Simulation summary

Q: What does r2SCAN, for the best-conducting or the mean polarisation give for MgAuIn (P-62m)?
A: The lowest plasmon excitation energy (polarization-averaged or polarized along the best-conducting direction) is 10.32 eV.

Q: What does r²SCAN give for Ca2Na2I3Br3 (R3)?
A: The formation energy is -1.88 eV per atom.

Q: What does r2SCAN+D4 give for Hg3Br2 (C2/m)?
A: The volume is 30.5 Å³ per atom.

Task: estimate the r²SCAN result for SnCoZr (P-62m).
Answer: mass per unit volume 8.44 g cm⁻³, energy relative to competing phases 20 meV/atom, E_coh 5.00 eV per atom and total density of states (TDOS) at E_F 0.22 per eV per atom

Task: estimate the r²SCAN result for Ir4Na3As4 (I-43m).
Answer: 300 K resistivity of 8-nm-wide square nanowires calculated with the r²SCAN functional 80.7 micro-ohm cm

Task: estimate the PBEsol result for Ga4Li3 (P-4m2).
Answer: logarithmically averaged phonon energy ħω_log 17.8 meV and λ × mean-squared phonon energy 166 meV²

Q: What does r²SCAN give for GaZnNi2 (Fm-3m)?
A: The mass per unit volume is 8.94 g cm⁻³, the energy relative to competing phases is 3 meV/atom, the E_coh is 3.74 eV per atom and the total density of states (TDOS) at E_F is 0.50 per eV per atom.

Task: estimate the r2SCAN+rVV10 result for LaGaSb2 (C2221).
Answer: volume 27.5 Å³ per atom

Task: estimate the HSE06 result for GeSiO4 (I-4).
Answer: formation energy -2.30 eV per atom

Q: What does time-dependent r2SCAN give for GeSi2N4 (Fd-3m)?
A: The main peak position of the TDDFT energy-loss function is 25.6 eV.

Task: estimate the a learned potential, harmonic, on a structure that the potential relaxed and DFT didn't result for Nb2TiGe2 (Pmc21) (element: Ge).
Answer: MLIP-predicted lowest ω_opt(Γ) (< 0 if imaginary) 112 cm⁻¹, highest zone-centre mode wavenumber from an ML force field neglecting LO/TO splitting 314 cm⁻¹, phonon ω_min over cell-doubling q (ML potential, < 0 if imaginary) 78 cm⁻¹, largest imaginary phonon frequency from a machine-learning potential (given as negative, 0 if none) 0 cm⁻¹, phonon ω_max (MLIP) 331 cm⁻¹ and average vibrational frequency calculated with a machine-learned force field 205 cm⁻¹

Q: What does r2SCAN with independent particles and HSE06's gap give for ReO3-type molybdenum trioxide (Pm-3m) (gap: HSE06, wavelength: 589, thickness: 500)?
A: The ε_∞ (IPA) is 9.70.
As measured, MoO3 (Pnma) has an electronic permittivity of 5.31.

Task: estimate the HSE06 result for AlHg2PSe2 (Cmc21).
Answer: magnetic moment per atom 0.00 μB/atom

Q: What does r2SCAN+rVV10 give for CoLiCs2Br6 (P-3m1)?
A: The mass per unit volume is 4.56 g cm⁻³, the energy relative to competing phases is -4 meV/atom and the E_coh is 3.11 eV per atom.

Task: estimate the r²SCAN result for Be2Sc (P6/mmm).
Answer: mass per unit volume 2.53 g cm⁻³, energy relative to competing phases 113 meV/atom, E_coh 3.93 eV per atom and total density of states (TDOS) at E_F 0.48 per eV per atom

Task: estimate the r2SCAN, quasi-harmonic to first order result for ZrMoP (P-62m).
Answer: mean linear thermal expansion coefficient at 300 K from r2SCAN 6.8 10⁻⁶/K, mean α_L (r²SCAN, 300–1000 K) 7.4 10⁻⁶/K and r2SCAN Grüneisen parameter γ at 300 K 1.77

Task: estimate the r²SCAN result for Ni2La (P6/mmm).
Answer: magnetic moment per atom 0.00 μB/atom

Task: estimate the r2SCAN+rVV10 result for Y4SrSe5 (R-3m).
Answer: formation energy -2.10 eV per atom

Task: estimate the r²SCAN result for CsRh2As2 (I4/mmm).
Answer: calculated E_g 0.00 eV

Q: What does r2SCAN, from the optical spectrum give for Zr2NCl2 (P-3m1)?
A: The intraband plasma frequency is 4.30 eV.

Task: estimate the r2SCAN+rVV10 result for AlAuNb (P63/mmc).
Answer: volume 16.6 Å³ per atom

Q: What does r2SCAN+rVV10 give for Ga3InSe4 (R3m)?
A: The formation energy is -0.65 eV per atom.

Task: estimate the r²SCAN result for PdSr2 (Pa-3).
Answer: mass per unit volume 4.33 g cm⁻³, energy relative to competing phases 32 meV/atom, E_coh 2.99 eV per atom and total density of states (TDOS) at E_F 0.37 per eV per atom

Task: estimate the r2SCAN+rVV10 result for Sn3Te2I2 (R-3m).
Answer: hole effective mass in the heaviest direction 0.70 m0, splitting between the top two valence bands at the VBM 1.09 eV, minimum interband spacing to the next-higher band over near-edge electron states 0.22 eV, minimum VB1–VB2 splitting over states near the VBM 0.75 eV and average in-plane m_h* 0.13 m0

Task: estimate the r2SCAN+rVV10 result for CsGe2F7 (P2).
Answer: mass per unit volume 3.76 g cm⁻³, energy relative to competing phases 92 meV/atom and E_coh 4.14 eV per atom

Q: What does r²SCAN give for silver bromide (AgBr) (P-3m1)?
A: The conduction-band density of states effective mass is 0.30 m0, the lightest principal electron mass is 0.25 m0, the effective electron mass m_n* in the direction of largest mass is 0.35 m0, the interband spacing to the next-higher band at the electron band edge is 2.96 eV, the hole density-of-states effective mass is 4.84 m0 and the smallest principal effective mass of holes is 1.31 m0.
As measured, AgBr (Fm-3m) has a hole mass of 0.79 m_e (single crystal, polaron mass; one of two values from band anisotropy, cyclotron resonance). As measured, AgBr (phase not stated) has an electron mass of 0.288 m_e (4.2 K).

Q: What does PBE give for In2LaBa (Pmmn)?
A: The mass per unit volume is 5.64 g cm⁻³, the energy relative to competing phases is 61 meV/atom, the E_coh is 3.11 eV per atom and the total density of states (TDOS) at E_F is 1.09 per eV per atom.

Task: estimate the PET-OMAD, Reuss's bound at 300 K (on a structure that the potential relaxed and DFT didn't) result for strontium trisulfide (SrS3) (P-421m).
Answer: MLFF Reuss bound on the bulk modulus at T = 300 K 41 GPa

Task: estimate the r²SCAN result for PtNa2O2 (Immm).
Answer: hole effective mass in the heaviest direction 10.51 m0, hole density-of-states effective mass 6.80 m0, splitting between the top two valence bands at the VBM 1.82 eV and minimum VB1–VB2 splitting over states near the VBM 1.03 eV

Task: estimate the r²SCAN result for cristobalite-type boron arsenate.
Answer: TDDFT absorption depth at 30.4 nm 22.0 nm, TDDFT absorption depth at 58.4 nm 7.6 nm, reflectance at a wavelength of 30.4 nm from time-dependent density functional theory 0.87 % and reflectance at a wavelength of 58.4 nm from time-dependent density functional theory 10.3 %

Task: estimate the r²SCAN result for TaScHo2O7 (Imma).
Answer: optical dielectric constant 4.43, minimum optical phonon frequency at q = 0 -36 cm⁻¹ and frequency of the highest optical mode at the Γ point (LO–TO splitting included) 909 cm⁻¹

Task: estimate the r²SCAN result for AgK4Cl5 (I4).
Answer: optical dielectric constant 2.57